phonons at Γ and the response to a field (r2SCAN+rVV10) run on Sr2SbI (R-3m), temperature: 900, bands: hse06, carriers: electrons, doping: 19 finished: static permittivity, as AMSET was given it = 10.9, polar phonon's effective energy = 17 meV
r2SCAN+DMFT at 600 K with a fixed double counting run on Fe4Al3Ge (P4/mmm) (remark: with mostly assumed scattering) finished: paramagnet's electronic thermal conductivity at 600 K by DMFT = 40.5 W/(m K)
HSE06 hybrid DFT run on Sr5BiS2F9 (P4mm) finished: calculated least direct gap = 1.25 eV
r2SCAN meta-GGA run on Na2PtIn (F-43m) finished: bulk modulus = 57 GPa